We ran r²SCAN+rVV10//rev-vdW-DF2 on the reaction SiH3CH3* → CH3* + SiH3* on Si-terminated C54-TiSi2(111) precovered with 17.6 Ti per nm² (1.36 nm² cell) (remark: not checked against measurements; the program warned about an electronic state; an adsorbed state may be short-lived; it may split as it lands) and found that its reaction energy E_rxn, non-interacting separate adsorbates is -0.43 eV.

We ran HSE06 on r²SCAN geometries on an O atom (bonded to 1 Ga and 3 Zn; 2.55 Å from the defect) at an O vacancy with one H 2.1 Å away (charge -1; as H on metal; the missing O was bonded to 1 Ga and 3 Zn; the metals nearest to the vacant site are Ga at 1.5 Å, Zn at 1.7 Å, Zn at 1.8 Å, Zn at 2.0 Å and Zn at 3.3 Å) in amorphous indium gallium zinc oxide with an atomic ratio of In:Ga:Zn = 1:1:2 (remark: such values missed their lab check; a learned potential made the glass; it may ionize in a larger cell; metals trap two of the electrons, and in HSE06 such forms are almost never as stable as charge +1) and found that its ¹⁷O quadrupolar coupling constant C_Q is -2.98 MHz.